Calculated properties

Calculations on gaseous SiFBr2 (name: dibromofluorosilyl radical) with G0W0@ωB97X-D3(BJ)//ωB97X-D3(BJ) (remark: not checked against measurements) yield a BE of occupied level 1 (levels counted from the highest, degeneracies grouped) of 9.4 eV, a BE of occupied level 2 (levels counted from the highest, degeneracies grouped) of 11.2 eV, a BE of occupied level 3 (levels counted from the highest, degeneracies grouped) of 11.5 eV, a BE of occupied level 4 (levels counted from the highest, degeneracies grouped) of 12.0 eV, a BE of occupied level 5 (levels counted from the highest, degeneracies grouped) of 12.5 eV and a BE of occupied level 6 (levels counted from the highest, degeneracies grouped) of 13.1 eV.

Calculations on a Ga atom (neighbours O at 1.80, 1.82 and 1.83 Å; H at 1.58 Å; nearest metal Ga at 3.06 Å; 1.58 Å from the defect) at an O vacancy with one H 4.0 Å away (charge +1; as H on metal; the missing O was bonded to 3 Ga; the metals nearest to the vacant site are Ga at 1.7 Å, Ga at 2.1 Å, Ga at 2.4 Å, Ga at 3.0 Å and Ga at 3.4 Å) in amorphous Ga-Zn-O with Ga:Zn = 5:1 with LAK ΔSCF on r2SCAN geometries (remark: not checked against measurements; a learned potential made the glass; includes a lasting rearrangement of the glass; without the cell's charged background, about 0.2 eV higher per unit of positive charge) yield an E$_B$(Ga 2p) − ⟨E$_B$(Ga 2p, defect-free film)⟩ of 0.17 eV.

With HSE06-D3(BJ)//r2SCAN+rVV10, we obtain for the ligand transfer F* + Al(NMe2)3 → NMe2* + AlF(NMe2)2, which hands NMe2 to a top Li atom (originally bonded to 5 F) on LiF(100) (1.18 nm² cell) (remark: r2SCAN+rVV10 missed its lab check on barriers; a higher saddle may lie on the way; a lower path may exist; a surface atom is also pulled from its site; the product has a lower form; the saddle may be that of another motion) an overall activation energy with desorption included, taken as the largest climb from any state to a later one of 4.35 eV.

Calculations on Co substituting for Ti (Co$_\text{Ti}$) in rutile (TiO$_2$) (charge +2, spin 3/2, about Cs symmetry, nucleus: O with 3 Ti at 1.94 to 1.97 Å, 3.31 Å from the atom with the most spin, mean of 2 alike) with r2SCAN on HSE06 geometries (remark: a lower, rearranged state exists) yield an oxygen-17 quadrupole coupling constant (QCC) of 1.31 MHz and a site spin magnetisation (Voronoi-cell integration) of 0.023 electrons.

With DFT-r2SCAN, we obtain for the Zn–vacancy pair (Zn$_\text{Ta}$–V$_\text{Ta}$) in cubic Ta (space group Im$\bar{3}$m, #229) (in the lowest form on its migration path) (remark: a rival form or path lies close; the same calculation in PBEsol missed its lab check) a minimum principal component of the elastic dipole tensor (positive = expansive) of -15.6 eV, an intermediate principal elastic dipole component (sign convention: positive = expansive) of -15.6 eV and a maximum eigenvalue of the elastic dipole tensor P$_{ij}$ (positive = expansive) of -14.5 eV.

With r2SCAN+rVV10//rev-vdW-DF2, we obtain for adsorbed N$_2$ on Rh(111) with preadsorbed CO at 9.9 per nm² (1.01 nm² cell) (remark: the same calculation in rev-vdW-DF2 missed its lab check on clean surfaces; the slab's lower magnetic state isn't used) a binding energy to the surface (negative if bound) of -0.58 eV and an adsorption energy difference from the bare surface (positive if weaker) of 0.18 eV.

Calculations on an O atom (bonded to 1 In and 2 Ga; 3.34 Å from the defect) at interstitial H (charge +1; as a hydroxyl; nearest metals Ga at 2.4 Å, Zn at 2.6 Å, Zn at 2.7 Å, In at 2.7 Å and Ga at 3.0 Å) in amorphous indium gallium zinc oxide with an atomic ratio of In:Ga:Zn = 2:1:3 with LAK on r2SCAN geometries (remark: such values missed their lab check; a learned potential made the glass) yield a C_Q(¹⁷O) of 4.55 MHz.

Calculations on a substitutional S impurity neighboring an O interstitial (S$_\text{Ge}$–O$_\text{i}$) in Ge (at the measured lattice, charge +1, Cs symmetry, local vibrational mode: the highest of 3, an asymmetric Ge-O-Ge stretch) with DFT-PBEsol (remark: the cell may be too small) yield a vibrational wavenumber in the harmonic approximation using a cell with 64 sites and a single k point of 806 1/cm.

Calculations on a Zn atom (bonded to 4 O; 3.36 Å from the defect) at an O vacancy (charge +2; the missing O was bonded to 1 Ga and 3 Zn; nearest metals Zn at 2.1 Å, Ga at 2.3 Å, Zn at 2.5 Å, Zn at 2.7 Å and Zn at 2.9 Å) in amorphous Ga-Zn-O with Ga:Zn = 1:2 with LAK on r2SCAN geometries (remark: such values missed their lab check; a learned potential made the glass; includes a lasting rearrangement of the glass) yield a zinc-67 quadrupolar coupling C_Q of -21.3 MHz.

With DFT-r2SCAN, we obtain for the 13 O atoms (those within 4 Å of the defect) at an O vacancy holding one H (charge -1; as H on metal; the missing O was bonded to 2 In, 1 Ga and 1 Zn; nearest metals Zn at 1.9 Å, In at 2.3 Å, In at 2.3 Å, Ga at 2.5 Å and In at 3.4 Å) in amorphous indium gallium zinc oxide with an atomic ratio of In:Ga:Zn = 1:2:1 (remark: not checked against measurements; a learned potential made the glass; it may ionize in a larger cell; metals trap two of the electrons, and in HSE06 such forms are almost never as stable as charge +1; without the cell's charged background, about 0.2 eV higher per unit of positive charge) a mean initial-state chemical shift in O 1s binding energy with respect to the same sites in the defect-free host of -0.10 eV.

Calculations on the reactant complex of the gas-phase abstraction Pt(MeCp)(CH3)3 + CF3 → Pt(cyclo[C(CH2)CHCHCHCH])(CH3)3 + CHF3 (doublet) with PBE0-D3(BJ)//ωB97X-D3(BJ) (remark: not checked against measurements) yield a ΔH_298 with respect to the isolated reactants of -3.4 kJ/mol.

Calculations on the reaction of F⁻ with SiH$_3$-SiH$_3$ in water breaking the Si-Si bond (cluster model of Si) (1 further explicit water, etchant at 1 mol/L, associative path) with DLPNO-CCSD(T)/CBS//B3LYP-D4 plus ωB97M-V/SMD solvation (remark: this method missed its lab check; rough, as its top isn't a saddle; with so few waters the barrier may be far off) yield an effective activation Gibbs energy at 25 °C (maximum rise above the lowest preceding minimum, reactants included) of 49.7 kJ/mol and a log10(k$_{Eyring}$/s⁻¹) per bond at 25 °C with 1 mol/L etchant of 4.1.

With DD-r2SCAN, we obtain for B substituting for Al neighboring Hf substituting for Al (B$_\text{Al}$–Hf$_\text{Al}$) in AlN (in its lowest form at each charge) (remark: the spin is unsure; not checked against measurements) a (0/-1) defect level above the top of the valence band of 5.64 eV, a pressure coefficient of ε(0/-1) − E$_V$ of 44 meV/GPa and a pressure derivative of the (0/-1) level depth below the conduction-band minimum of 0 meV/GPa.

With DFT-HSE06, we obtain for a C vacancy with added 3 H near the interface of nitrided SiO2 on the polar faces of 4H-SiC (3.8 Å into the 4H-SiC from interface 1, the Si face, (0001), of 4H-SiC against nitrided SiO2) (remark: one site in one model; a metastable level; this method missed its lab check) an E$_t$ − E$_v$ (+3/+2), 4H-SiC of 1.11 eV.

Calculations on an ordered monolayer of the aminosilane C15H35NOSi (O-H* + R-SiMe2(NMe2) → O-SiMe2R* + HNMe2, R = 11-hydroxyundecyl) on hydroxyl-terminated α-Al$_2$O$_3$(0001) (bridging OH, 15.3 nm⁻²) (2.04 molecules per nm², 2 per cell) with optB88-vdW on rev-vdW-DF2 geometries (remark: not checked against measurements) yield a monolayer formation energy per molecule from the uncoated substrate and the vapor (negative values favorable) of -1.62 eV.

With HSE06 on r2SCAN geometries, we obtain for a Ga atom (with a share of the trapped electrons; neighbours O at 1.88, 1.91 and 1.93 Å; nearest metal In at 2.63 Å; 2.63 Å from the defect) at interstitial H (charge -1; as a hydroxyl; nearest metals Ga at 2.5 Å, Ga at 2.5 Å, Ga at 2.6 Å, Ga at 2.6 Å and Ga at 2.9 Å) in amorphous In-Ga-O with In:Ga = 1:5 (remark: such values missed their lab check; a learned potential made the glass; metals trap two of the electrons, and in HSE06 such forms are almost never as stable as charge +1; includes a lasting rearrangement of the glass) a quadrupole interaction constant C_Q of the ⁷¹Ga nucleus of -31.3 MHz and a quadrupolar asymmetry of 0.29.

Calculations on an O vacancy with added 2 H near the interface of orthorhombic Hf0.5Zr0.5O2(100) on amorphous Al2O3 (0.0 Å into the amorphous Al2O3 from interface 1) with DFT-HSE06 (remark: one site in one model; a lower structure may be missing; not checked against measurements) yield an E$_B$ (positive = exothermic binding) from 2 atomic H, same charge +2 on both sides of the reaction of 4.96 eV.

With PBEsol on rescaled RPBE geometries, we obtain for S trapped at a vacancy in Ni (space group Fm-3m) (ferromagnetic, S next to 12 Ni, including the vacancy's formation, S taken from H2S with release of H2) (remark: not checked against measurements) a solution energy without ZPE correction of 0.28 eV and a heat of solution with the ZPE correction calculated in RPBE of 0.16 eV.

With r2SCAN-D4/SMD//B3LYP-D4, we obtain for the aqueous cleavage of the Si-N bond of SiCl(OH)2-NHSiH3 (a cluster model of nitride with leftover Cl) by F⁻ with NH4⁺ (3 further explicit waters, etchant at 1 mol/L, its parts already together, associative path) (remark: this method missed its lab check; ωB97M-V's Si-N barriers are far below those from measured etch rates) an effective activation Gibbs energy at 25 °C (maximum rise above the lowest preceding minimum, reactants included) of 48.1 kJ/mol and a log10 k (Eyring, per bond, k in s⁻¹, 25 °C, 1 M preassociated etchant) of 4.4.

Calculations on F on O's site in amorphous InGaZnO4 (cooled at 3 K/ps) (at an O site originally bonded to Ga at 1.89 Å, Ga at 1.89 Å, Ga at 1.92 Å) with HISS (remark: a learned potential made the glass; not checked against measurements; one site in one model; one of its charges may have a lower form; includes a lasting rearrangement of the glass) yield a (+1/-1) defect level below the bottom of the conduction band of -0.49 eV.

With r2SCAN+rVV10, we obtain for layered hexagonal (held flat) Al0.75Sc0.25N with As on 2.08% of the anion sites (stress-free, one quasi-random Al36Sc12N47As cell) (remark: not checked against measurements) an energy relative to the wurtzite phase of 163.3 meV per formula unit.

Calculations on an O atom (bonded to 2 In and 1 Ga; 2.70 Å from the defect) at interstitial H (charge -1; as H on metal; nearest metals In at 1.8 Å, In at 1.9 Å, In at 2.7 Å, In at 3.0 Å and Zn at 3.2 Å) in amorphous indium gallium zinc oxide with an atomic ratio of In:Ga:Zn = 3:2:1 with LAK on r2SCAN geometries (remark: such values missed their lab check; a learned potential made the glass; usually not the lowest form at this charge) yield a C_Q(¹⁷O) of 4.20 MHz.

With DFT-r2SCAN, we obtain for an In atom (bonded to 5 O; to 4 O without the defect; 3.88 Å from the defect) at an O vacancy (charge +2; the missing O was bonded to 2 In and 1 Zn; nearest metals Zn at 1.5 Å, In at 2.1 Å, Zn at 2.7 Å, In at 2.9 Å and Zn at 3.1 Å) in amorphous In-Zn-O with In:Zn = 2:1 (remark: not checked against measurements; a learned potential made the glass; without the cell's charged background, about 0.2 eV higher per unit of positive charge; with the core hole its sign may differ) an initial-state In 1s core-level binding energy shift relative to the In average in the defect-free film of 0.48 eV and an initial-state In 1s core-level binding energy shift relative to the same atom in the defect-free structure of 0.30 eV.

With r2SCAN+rVV10, we obtain for the band of the C-H stretch of CH3 bonded to Al and Mo (the lower in wavenumber of 2 such; one mode per cell) at the reacting site after the step AlHMe2 → AlMe2* + H* on clean Mo(110) surface (1.1 nm² cell) (remark: such values missed their lab check in r2SCAN+rVV10; the product may have lower forms) a harmonic frequency of 2716 1/cm, an anharmonic frequency (Morse estimate) of 2584 1/cm and a harmonic frequency with H replaced by D of 1980 1/cm.

Calculations on an O atom (of a hydroxyl; neighbours Ga at 1.86 Å (which has 5 O), In at 2.11 Å (6 O); H at 1.015 Å; 1.01 Å from the defect) at interstitial H (charge +1; as a hydroxyl; nearest metals Ga at 2.3 Å, In at 2.7 Å, In at 2.7 Å, In at 2.9 Å and In at 2.9 Å) in amorphous In-Ga-Zn oxide (In:Ga:Zn = 3:1:2) with LAK with a full core hole on r2SCAN geometries (remark: such values missed their lab check; a learned potential made the glass; includes a lasting rearrangement of the glass) yield a shift in the O K-edge absorption threshold with respect to the same atom without the defect of 1.52 eV and an O K-edge XAS centroid shift vs. the same atom in the defect-free structure of 1.58 eV.

With RPBE on r2SCAN geometries, we obtain for Sn_Zr in a-ZrB$_2$ (mean over sites) (remark: not checked against measurements; a learned potential made the glass; some hops end in hardly any well; some hops differ from the host atom's; sites were chosen for an easy hop of the host's atom) an E$_a$(vacancy hop) − E$_a$(Zr self-hop), from barrier difference minus vacancy binding of -1.05 eV.

With HISS, we obtain for interstitial F near the interface of amorphous Al2O3 on amorphous InGaZnO4 (0.2 Å into the amorphous Al2O3 from interface 1, bonded to 2 Al at charge +1, bonded to 3 Al at charge -1) (remark: one site in one model; a metastable level in HSE06; includes a wider rearrangement of the stack; involves a charge at which the stack's own anions bond to each other; the defect moves or rebonds away from this site; the same calculation in HSE06 missed its lab check) a thermodynamic charge-state transition energy (+1/0) measured from the valence band top of amorphous InGaZnO$_4$ of 2.39 eV.

With rev-vdW-DF2//r2SCAN+rVV10, we obtain for the reaction Al (adatom) + Si (top layer) → Al (top layer) + Si (adatom) (an adatom's exchange into the top layer) on unpassivated, adsorbate-free Si(001) surface, 2×1 (2.36 nm² cell) (remark: not checked against measurements; its electronic state is in doubt) a reaction energy of 0.58 eV.

Calculations on an intermediate of the gas-phase ligand exchange Hf(N(CH3)2)4 + SiH2Cl2 → Hf(N(CH3)2)3Cl + SiH2ClN(CH3)2 (singlet, with both the old and the new bonds) with ωB97X-D3(BJ) yield a scissile Hf–N bond distance of 2.24 Å, a bond order (Mayer) of the Hf–N bond broken on going from reactants to products of 0.52, a scissile Si–Cl bond distance of 2.17 Å, a bond order (Mayer) of the Si–Cl bond broken on going from reactants to products of 0.83, a Hf-Cl internuclear distance for the bond formed in going from reactants to products of 2.73 Å and a Hf-Cl Mayer bond order (bond formed by the reaction) of 0.38.

With DFT-r2SCAN, we obtain for C substituting for O neighboring a vacancy on the O sublattice (C$_\text{O}$–V$_\text{O}$) in β-Ga$_2$O$_3$ (space group C2/m, #12) (on the O site with 3 Ga neighbours at a mean 1.91 Å and the O site with 4 Ga neighbours at a mean 2.01 Å, net spin 0 μB at charge +2 and 1 μB at charge +1, in a metastable form at charge +2) (remark: one charge is never the lowest (negative U); such energies were too low in their lab check) a vertical luminescence energy for conduction-band electron capture, initial defect charge +2 of 1.26 eV and a vertical excitation energy from the defect level to the CBM, initial charge state +1 of 2.94 eV.

With r2SCAN ΔSCF, we obtain for a Ga atom (with a share of the trapped electrons; neighbours O at 1.90, 1.94 and 2.16 Å; nearest metal Ga at 2.62 Å; 3.17 Å from the defect) at interstitial H (charge -1; as a hydroxyl; nearest metals Ga at 2.5 Å, In at 2.6 Å, Ga at 2.8 Å, In at 2.9 Å and Ga at 2.9 Å) in amorphous In-Ga oxide (In:Ga = 1:2) (remark: not checked against measurements; a learned potential made the glass; metals trap two of the electrons, and in HSE06 such forms are almost never as stable as charge +1; includes a lasting rearrangement of the glass; without the cell's charged background, about 0.2 eV higher per unit of positive charge) an E$_B$(Ga 2p) − ⟨E$_B$(Ga 2p, defect-free film)⟩ of -0.43 eV.

With DD-r2SCAN, we obtain for C substituting for N (C$_\text{N}$) in h-BN (space group P6$_3$/mmc, #194) (net spin 0 μB at charge +1 and 1 μB at charge 0) a (+1/0) defect level above the top of the valence band of 0.40 eV and a (+1/0) defect level below the bottom of the conduction band of 6.33 eV.